Calculated properties

A freestanding sheet of cadmium iodide (biaxial strain ε∥ = +0.75%) was studied in PBEsol, where its elastic strain energy equals 0.644 meV atom⁻¹ and its mean in-plane stress (σxx + σyy)/2 (negative in compression) equals 0.265 N/m. Within GFN1-xTB (tight binding), ordered W0.5Mo0.5Se0.25S1.75 [Cm] (+3% equibiaxial strain in (100), other strain components zero) is found to have an elastic strain energy of 19.73 meV atom⁻¹ and an average in-plane stress (tensile positive) of 5.688 GPa. SnSiGeO6 [P1] (ε_biax = +2.4% in the (010) plane) was studied in MACE-MPA-0 (machine-learned potential), where its elastic strain energy equals 3.271 meV atom⁻¹ and its average in-plane stress (tensile positive) equals 1.411 GPa. Sr2Sn2As3Cl3 [Cm] (ε_biax = -2.25% in the (100) plane) was studied in rev-vdW-DF2, where its elastic strain energy equals 4.508 meV atom⁻¹ and its average in-plane stress (tensile positive) equals -1.104 GPa.